Computed values

- Ti$_3$V$_2$N$_4$ (C2/m): DFT (r2SCAN) stiffness coefficient c$_{46}$ -29.8 GPa
- SrFeTeO$_6$ (P$\bar{3}$1c): r2SCAN+U opposite-spin valence band edge below the VBM 0.95 eV, opposite-spin conduction band edge above the CBM 1.33 eV
- Na$_8$SnSb$_4$ (Fd$\bar{3}$m): r2SCAN+SOC valence-band spin splitting 0.00 meV, valence-band spin-splitting constant 0.00 eV Å, energy separation of the spin-split conduction bands 0.00 meV, coefficient α of the linear-in-k spin splitting in the conduction band 0.00 eV Å
- Sr$_2$InVO$_6$ (Fm$\bar{3}$m): DFT (r2SCAN) E$_{form}$ -2.69 eV atom⁻¹
- Sr$_5$Ag$_2$Bi$_5$ (C2/m): r2SCAN+rVV10 number of 4d electrons per silver atom in filled states 9.9, occupied Ag 4d band center relative to the Fermi level -5.14 eV, number of 6s electrons per bismuth atom in filled states 1.8, occupied Bi 6s band center relative to the Fermi level -10.75 eV, number of 6p electrons per bismuth atom in filled states 4.4, occupied Bi 6p band center relative to the Fermi level -2.08 eV
- MgCoIO$_6$ (P312): DFT (r2SCAN) Co NQCC (absolute value) 8.44 MHz, Co NQR frequency ν$_{NQR}$ (highest line) 1.81 MHz, principal component of the electric field gradient at the iodine site 4.00 ×10²¹ V/m², quadrupole asymmetry parameter for iodine 0.00, I NQCC (absolute value) 66.5 MHz, I NQR frequency ν$_{NQR}$ (highest line) 19.9 MHz
- CsRb2AlBi2 (Ibam, No. 72): r2SCAN+rVV10 mean net atomic charge of Cs from Bader analysis 0.65 e, mean net atomic charge of Rb from Bader analysis 0.72 e, mean net atomic charge of Al from Bader analysis 1.22 e, mean net atomic charge of Bi from Bader analysis -1.66 e
- Ca2SnSe4 (Pnma): r2SCAN+rVV10 stiffness coefficient c$_{11}$ 47.1 GPa, stiffness coefficient c$_{12}$ 28.5 GPa, stiffness coefficient c$_{13}$ 26.5 GPa, stiffness coefficient c$_{22}$ 52.4 GPa, stiffness coefficient c$_{23}$ 28.0 GPa, stiffness coefficient c$_{33}$ 78.0 GPa
- PrPt (Pnma): DFT (r2SCAN) colour parameter L* 73, CIELAB a* -2, yellowness (b*) -5, CIELAB chroma C* 5
- KLiWO$_4$·H$_2$O (Pbca): DFT (r2SCAN) energy above the ground-state hull 0.0 meV per atom, cohesive energy E$_c$ 4.93 eV atom⁻¹, crystal density 3.95 g/cm³, E$_{form}$ (SOC) -1.999 eV atom⁻¹
- Cs$_2$EuCl$_4$ (I4/mmm): r2SCAN+rVV10 minimum Eu–Cl interatomic distance 2.77 Å, minimum Cs–Cl interatomic distance 3.36 Å
- Li$_2$Sr$_3$In (P$\bar{3}$m1): DFT (r2SCAN) average volume per atom 35.7 Å3/atom